DFT results

Crystal; Space group; System; Functional; Remark; Electron affinity χ [eV]; experiment
2H-stannic sulfide; -; freestanding sheet, layer count 2; DFT (LDA); -; 5.42; SnS2 (P-3m1): electron affinity = 4.16 eV (single crystal, 300 K, slight surface contamination, possible band bending, XPS and IPES)
barium dichloride (BaCl₂); -; slab cut parallel to the (001) plane, ~9 Å thick, outermost Cl replaced by F; DFT-HSE06; -; 1.01; -
HgCdSe2; P3m1; (11-20) surface, 6.6 Å film; RPBE; -; 4.21; -
InS; P63/mmc; sheet, 2 layers; PBE+D3(BJ); -; 4.73; -
Ge4S2SeTe; Cm; (010) surface, 9.9 Å film; DFT-PBEsol; -; 4.15; -
InAlP2; P3m1; (11-20) surface, 18.0 Å film; PW91; -; 3.98; -
SnBiSbTe₄; R3m; freestanding sheet, layer count 2; rev-vdW-DF2; doubtful; 4.61; -
Sn₂SSe; P2₁/m; freestanding sheet, layer count 1; DFT (LDA); -; 3.76; -
matlockite-type bismuthyl bromide; -; freestanding sheet, layer count 1; PBEsol+D3; -; 4.87; -
(010) InGaAlP₃ surface; Imm2; film thickness 4.0 Å; PBE+D3(BJ); -; 3.79; -
potassium lutetium sulfide (KLuS₂); R3̄m; (112̄0)-oriented surface, film thickness 4.0 Å; DFT-PBE; -; 2.44; -
14H-cadmium diiodide; -; freestanding sheet, layer count 2; PBEsol+D3(BJ); -; 3.75; -